Calculated properties

According to AM05, Ni5Si [Cmmm] has a net spin moment of 0.14 μ_B/atom.